DFT results

the third intermediate in the aqueous cleavage of the Si-N bond of Si(OPO(OH)2)(OH)2-NHSiH3 (a cluster model of nitride in phosphoric acid) by HF with H3PO4 (3 further explicit waters, etchant at 1 mol/L, its parts already together, associative path; at this point: adduct) was studied in ωB97M-V/SMD//B3LYP-D4, where its Si-N Wiberg bond order (bond to the leaving group) equals 0.43, its intrinsic atomic orbital charge on the central Si equals 1.91 e, its intrinsic atomic orbital charge on the leaving N equals -0.94 e and its Si-F Wiberg bond order (new bond) equals 0.50.
Within ωB97M-V/SMD//B3LYP-D4, the second intermediate in the aqueous cleavage of the Si-N bond of Si(NH2)(OH)2-NHSiH3 (a cluster model of silicon nitride) by OH⁻ with N(CH3)4⁺ (3 further explicit waters, etchant at 1 mol/L, its parts already together, associative path; at this point: adduct) is found to have a Si-N Wiberg bond order (bond to the leaving group) of 0.72, an intrinsic atomic orbital charge on the central Si of 1.77 e and an intrinsic atomic orbital charge on the leaving N of -1.18 e.
Within ωB97M-V/SMD//B3LYP-D4, the second TS in the cleavage of the Si-N bond of Si(NHSiH3)F2-NHSiH3 by OH⁻ with N(CH3)4⁺ in water (cluster model of Si₃N₄) (3 further explicit waters, etchant at 1 mol/L, its parts already together, associative path; at this point: H transfer) is found to have a Si-N Wiberg bond order (bond to the leaving group) of 0.51, an intrinsic atomic orbital charge on the central Si of 1.87 e and an intrinsic atomic orbital charge on the leaving N of -1.03 e.
the first transition state in the aqueous cleavage of the Si-N bond of Si(OH)F2-NHSiH3 (a cluster model of silicon nitride) by H2PO4⁻ (3 further explicit waters, etchant at 1 mol/L, associative path; at this point: Si-O forms) was studied in ωB97M-V/SMD//B3LYP-D4, where its Si-N Wiberg bond order (bond to the leaving group) equals 0.80, its intrinsic atomic orbital charge on the central Si equals 1.95 e, its intrinsic atomic orbital charge on the leaving N equals -1.20 e and its Si-O Wiberg bond order (forming bond) equals 0.20.
the second intermediate for Si-N bond breaking in wet etching of silicon nitride by aqueous HF2⁻ (cluster model SiF3-NHSiF3) (3 further explicit waters, etchant at 1 mol/L, associative path; at this point: adduct) was studied in ωB97M-V/SMD//B3LYP-D4, where its Si-N Wiberg bond order (bond to the leaving group) equals 0.69, its intrinsic atomic orbital charge on the central Si equals 1.99 e, its intrinsic atomic orbital charge on the leaving N equals -1.22 e and its Si-O Wiberg bond order (new bond) equals 0.65.
Within ωB97M-V/SMD//B3LYP-D4, the first intermediate in the aqueous cleavage of the Si-N bond of SiCl(OH)2-NHSiH3 (a cluster model of nitride with leftover Cl) by two HF (3 further explicit waters, etchant at 1 mol/L, its parts already together, associative path; at this point: adduct) is found to have a Si-N Wiberg bond order (bond to the leaving group) of 0.81, an intrinsic atomic orbital charge on the central Si of 1.78 e, an intrinsic atomic orbital charge on the leaving N of -1.18 e and a Si-F Wiberg bond order (new bond) of 0.47.
Within ωB97M-V/SMD//B3LYP-D4, the first intermediate in the aqueous cleavage of the Si-N bond of Si(NH2)2-NH in the ring Si(NH2)2NH(SiH2NH)3 (a cluster model of silicon nitride) by H3PO4 (3 further explicit waters, etchant at 1 mol/L, associative path; at this point: adduct) is found to have a Si-N Wiberg bond order (bond to the leaving group) of 0.67, an intrinsic atomic orbital charge on the central Si of 1.71 e, an intrinsic atomic orbital charge on the leaving N of -1.15 e and a Si-O Wiberg bond order (new bond) of 0.48.
Within ωB97M-V/SMD//B3LYP-D4, the third activated complex formed as water breaks the Si–N bond of SiH(OH)2-NHSiH3 (a cluster mimicking silicon nitride) with the help of NH3 in an aqueous medium (3 further explicit waters, etchant at 1 mol/L, associative path; at this point: Si-N breaks) is found to have a Si-N Wiberg bond order (bond to the leaving group) of 0.21, an intrinsic atomic orbital charge on the central Si of 1.63 e and an intrinsic atomic orbital charge on the leaving N of -0.97 e.
Within ωB97M-V/SMD//B3LYP-D4, the first transition structure for solution-phase (water) scission of the Si–N linkage of Si(OH)2F–NHSiH3, a silicon nitride cluster model, by HF2⁻ with NH4⁺ (3 further explicit waters, etchant at 1 mol/L, its parts already together, associative path; at this point: Si-F forms) is found to have a Si-N Wiberg bond order (bond to the leaving group) of 0.79, an intrinsic atomic orbital charge on the central Si of 1.92 e, an intrinsic atomic orbital charge on the leaving N of -1.20 e and a Si-F Wiberg bond order (forming bond) of 0.18.
Within ωB97M-V/SMD//B3LYP-D4, the first transition state in the aqueous cleavage of the Si-N bond of Si(OSiH3)3-NHSiH3 (a cluster model of silicon oxynitride) by water (helped by NH3) (3 further explicit waters, etchant at 1 mol/L, associative path; at this point: Si-O forms) is found to have a Si-N Wiberg bond order (bond to the leaving group) of 0.79, an intrinsic atomic orbital charge on the central Si of 1.83 e, an intrinsic atomic orbital charge on the leaving N of -1.17 e and a Si-O Wiberg bond order (forming bond) of 0.22.
Within ωB97M-V/SMD//B3LYP-D4, the earliest intermediate in H3O⁺-mediated aqueous hydrolysis of the Si-N linkage of the silicon nitride cluster model Si(OH)3-NHSi(NH2)3 (3 further explicit waters, etchant at 1 mol/L, associative path; at this point: adduct) is found to have a Si-N Wiberg bond order (bond to the leaving group) of 0.42, an intrinsic atomic orbital charge on the central Si of 1.86 e and an intrinsic atomic orbital charge on the leaving N of -0.95 e.
Within ωB97M-V/SMD//B3LYP-D4, the first transition state in the aqueous cleavage of the Si-N bond of SiF2-NH in the ring SiF2NH(SiH2NH) (a cluster model of silicon nitride) by F⁻ (3 further explicit waters, etchant at 1 mol/L, associative path; at this point: Si-F forms) is found to have a Si-N Wiberg bond order (bond to the leaving group) of 0.79, an intrinsic atomic orbital charge on the central Si of 1.93 e, an intrinsic atomic orbital charge on the leaving N of -1.22 e and a Si-F Wiberg bond order (forming bond) of 0.05.